Simulation summary

zinc-blende GaP in F-43m / PBEsol / isotropic shear modulus μ (Hill approximation) 53.22 GPa / isotropic Young's modulus in the Voigt–Reuss–Hill (VRH) scheme 132.0 GPa / C11 134.4 GPa / C12 59.60 GPa / C44 67.41 GPa [experiment: shear modulus 56 GPa (polycrystal, 298 K), Young's modulus 140 GPa, C11 140.5 GPa (zinc blende, 300 K), C12 62 GPa (cubic), C44 70.33 GPa (single crystal, 300 K)]
WMoCSi in Pmm2 / r2SCAN / computed electronic band gap 0.00 eV
ZrAlC2 in No. 166 / PET-OMat-S (machine-learned potential) / formation enthalpy -0.07 eV/atom
AgAlTe2 in I-42d / PBEsol / isotropic shear modulus μ (Hill approximation) 17.59 GPa / isotropic Young's modulus in the Voigt–Reuss–Hill (VRH) scheme 47.25 GPa / C11 66.20 GPa / C12 42.25 GPa / C13 42.94 GPa
TaRu2Ti in No. 123 / PBEsol / min. optical phonon freq. at Γ (imag. as negative) 128.5 1/cm / phonon-limited in-plane resistivity ρab at 300 K 38.05 μΩ cm / e-ph resistivity at 300 K (I ∥ c) 35.72 μΩ cm / EPC constant λ 0.822 / conduction-electron mean free path at 300 K 4.035 nm
YScGaN3 in P3m1 / PBEsol / mass density 5.860 g/cm³ / nearest-neighbor distance averaged over all atoms 2.239 Å / cell parameter a 3.233 Å / unit-cell edge length c 7.690 Å / mean distance d_avg of the 6 nearest atoms from the Ga site 2.200 Å
zinc-blende CdTe in F-43m, +3.6% biaxial strain in the (001) plane / PBEsol / mass density 5.692 g/cm³ / nearest-neighbor distance averaged over all atoms 2.838 Å / shortest bond length from Te to its first coordination sphere 2.838 Å / longest Te–neighbour distance in the first coordination sphere 2.838 Å / out-of-plane strain normal to (001) -5.040 % [experiment: unstrained CdTe (cubic, F-43m): density 5.86 g/cm³]
α-GaCuO2, +2% biaxial strain in the (0001) plane, other dimensions held / PBEsol / strain-induced change in total energy 8.036 meV/atom / mean in-plane stress (negative in compression) 6.020 GPa